Calculated properties

[r²SCAN+rVV10] monoclinic HgPbBr4 (space group C2/m): average volume per atom = 32.3 Å³ per atom
[r²SCAN+rVV10 shifted to the HSE06 gap] monoclinic C2H6N4O (space group P2_1/c): index of refraction at 31° to the a-axis for a wavelength of 589 nm = 1.48, index of refraction at 589 nm for light polarized 33° from the c-axis = 1.78, refractive index along the b axis at 589 nm = 1.81